formula; space group; case; method; result
K2AlF6; P-3m1; under 5 GPa; DFT (PBEsol); DOS near EF (about ±0.2 eV) 1.356 states/eV per atom
C2MgN2Se2; P2_1/c; -; r2SCAN+D3(BJ)-ATM; formation energy from the elements -0.12 eV/atom